First-principles data

- Ni2FeRhO6 (space group #146), Pb on the Rh site (PbRh), 1 out of 4: hybrid DFT (HSE06) (remark: doubtful) calculated maximum gap around the Fermi energy 0.954 eV, calculated energy gap between occupied and unoccupied states 0.042 eV, net magnetic moment of the simulation cell (spin only) 13 μ_B, maximum atom-resolved spin moment 4.129 μ_B
- ilmenite magnesium metatitanate, Ge on the O site (GeO), 1 out of 24: r2SCAN-L (remark: doubtful: it includes the strain energy of another functional's geometry) substitutional energy 10.15 eV
- Ga6Ag5Mg (space group #12), (010)-oriented surface, film thickness 8.8 Å: DFT-PBEsol (remark: doubtful) D(E) averaged from about 0.2 eV below to about 0.2 eV above EF 0.354 states/eV per atom
- SnNiIr7Ge3 (space group #8): N12 (remark: doubtful: it includes the strain energy of another functional's geometry) mixing enthalpy with respect to C2/m Ir7NiGe4 and C2/m Ir7NiSn4 17.68 meV/atom
- FeCo2Ga (space group Fm-3m): r2SCAN+rVV10 D(E) averaged from about 0.4 eV below to about 0.4 eV above EF 0.447 states/eV per atom, near-EF spin polarization -18.61 %, maximum atom-resolved spin moment 2.954 μ_B
- PbK2SSe (space group #11), (010)-oriented surface, film thickness 10.8 Å: r2SCAN+rVV10 electron affinity (EA) 2.38 eV
- GaMg2Ge (space group #11): DFT (LDA) calculated electronic band gap 0.00 eV
- Al4Ga3P3Sb4 (space group #8), neutral Sb vacancy defect (VSb) (site 1 of 4), 42 atoms per supercell, pure elements as reference: DFT (r2SCAN) (remark: doubtful: it includes the strain energy of another functional's geometry) formation enthalpy 3.26 eV
- NbAg2LiSe4 (space group #111), neutral Nb vacancy defect (VNb), 32 atoms per supercell: DFT (r2SCAN) mean radial displacement of the defect's first coordination shell (positive outward) -0.566 Å, maximum displacement of a host atom from its unrelaxed position 0.747 Å
- Sn6InCu3Au2 (space group #148), neutral Au on the Cu site (AuCu) (next to 1 Au, 1 In and 6 Sn), 24 atoms per supercell, pure elements as reference: optB86b-vdW (remark: doubtful: it includes the strain energy of another functional's geometry) formation enthalpy -0.19 eV
- Ca4N2ClI (space group #166): hybrid DFT (HSE06) formation energy from the elements -1.43 eV atom⁻¹
- NiZnYGe2 (space group #119), (100)-oriented surface, film thickness 8.0 Å: HISS calculated electronic band gap 0.00 eV